First-principles data

tetragonal InLu2Ni2 [P4/mbm, no. 127], (100) facet, 3.6 Å film
functional: optB88-vdW
remark: doubtful: it includes the strain energy of another functional's geometry
surface energy: 1.45 J/m²

tetragonal Fe4Si2Zr [P42/mnm, no. 136], (001) facet, 3.7 Å film
functional: HSE06 hybrid DFT
remark: doubtful: it includes the strain energy of another functional's geometry
surface energy: 1.79 J/m²

tetragonal Al3Cu2Ru [P4/mmm, no. 123], (101) facet, 14.2 Å film
functional: r2SCAN+rVV10
surface energy: 2.31 J/m²

monoclinic GaLa2N3 [C2/c, no. 15], (001) facet, 5.9 Å film
functional: DFT (PBEsol)
surface energy: 1.37 J/m²

tetragonal CrNa3O4 [I-42m, no. 121], (100) facet, 10.0 Å film
functional: r2SCAN meta-GGA
surface energy: 0.67 J/m²

cubic BNi6Y2 [Fm-3m, no. 225], (111) facet, 8.9 Å film
functional: r2SCAN meta-GGA
surface energy: 1.40 J/m²

cubic CoSc [Pm-3m, no. 221], (110) facet, 13.0 Å film
functional: DFT (PBEsol)
remark: doubtful
surface energy: 2.01 J/m²

hexagonal KSbZn [P-6m2, no. 187], (11-20) facet, 6.7 Å film
functional: HSE06 hybrid DFT
surface energy: 0.43 J/m²

D019 TiCo3 [P63/mmc], (10-10) surface, 8.7 Å film
functional: r2SCAN meta-GGA
remark: doubtful
surface energy: 2.28 J/m²

orthorhombic CaLa2Zn [Immm, no. 71], (001) facet, 12.3 Å film
functional: PET-OMat-S (machine-learned potential)
surface energy: 0.65 J/m²

NiAs-type NbS, (10-10) facet, 8.5 Å film
functional: r2SCAN meta-GGA
surface energy: 0.99 J/m²

monoclinic HfNb2Sn [P21/m, no. 11], (100) facet, 8.5 Å film
functional: r2SCAN+SOC
remark: doubtful: it includes the strain energy of another functional's geometry
surface energy: 2.16 J/m²

monoclinic Ca2O4Si [C2/c, no. 15], (001) facet, 5.9 Å film
functional: HSE06 hybrid DFT
surface energy: 0.67 J/m²

monoclinic RhS4Ti2 [C2/m, no. 12], (001) facet, 10.4 Å film
functional: DFT-LDA
remark: doubtful: it includes the strain energy of another functional's geometry
surface energy: 1.76 J/m²

trigonal AsHfPTi [P-3m1, no. 164], (11-20) facet, 7.2 Å film
functional: DFT (PBEsol)
surface energy: 1.86 J/m²

tetragonal HfO4Zr [I41/amd, no. 141], (110) facet, 3.6 Å film
functional: HSE06 hybrid DFT
surface energy: 0.98 J/m²

rhombohedral AuV6 [R-3, no. 148], (10-10) facet, 9.7 Å film
functional: r2SCAN meta-GGA
surface energy: 2.51 J/m²

Ga2AsSb [P21], (001) surface, 10.9 Å film
functional: HISS+SOC
remark: doubtful: it includes the strain energy of another functional's geometry
surface energy: 0.37 J/m²

monoclinic C4Hf3W [C2/m, no. 12], (010) facet, 4.8 Å film
functional: PET-OMAD-S (machine-learned potential)
surface energy: 3.55 J/m²

hexagonal C2NbSc [P63/mmc, no. 194], (11-20) facet, 8.0 Å film
functional: DFT (PBEsol)
surface energy: 2.93 J/m²

HfPd6Zn5 [Cmmm], (010) surface, 12.0 Å film
functional: r2SCAN+SOC
remark: doubtful: it includes the strain energy of another functional's geometry
surface energy: 1.52 J/m²

orthorhombic As3Ga2In3Sb2 [Imm2, no. 44], (010) facet, 8.7 Å film
functional: r2SCAN meta-GGA
surface energy: 0.51 J/m²

tetragonal CoPt [I41/amd, no. 141], (101) facet, 10.0 Å film
functional: r2SCAN meta-GGA
remark: doubtful: it includes the strain energy of another functional's geometry
surface energy: 2.43 J/m²

monoclinic Hf2PdSi2 [C2/m, no. 12], (010) facet, 7.8 Å film
functional: r2SCAN meta-GGA
surface energy: 2.38 J/m²